cubic Y2O3, Zn_Y, charge +2, spin 3/2, on the Y site with 6 O at a mean 2.28 Å, about C3 symmetry, nucleus: Y with 6 O at 2.22 to 2.33 Å, 2.3 Å from the atom with the most spin, mean of 3 alike / HSE06 (remark: a lower, rearranged state exists; the ground state is unsure; the isotropic part lacks core polarization) / isotropic part of the ⁸⁹Y hyperfine tensor 2.16 MHz / anisotropic ⁸⁹Y hyperfine parameter b (A∥ = a + 2b) -0.21 MHz